First-principles data

orthorhombic Ba1 O2 Zn1 (Cmcm, orthorhombic), hole transport
functional: r²SCAN+SOC
(PF/τ)_max (300 K): 13 ×10¹⁰ W/(m K² s)
(PF/τ)_max (600 K): 26 ×10¹⁰ W/(m K² s)
(PF/τ)_max (900 K): 43 ×10¹⁰ W/(m K² s)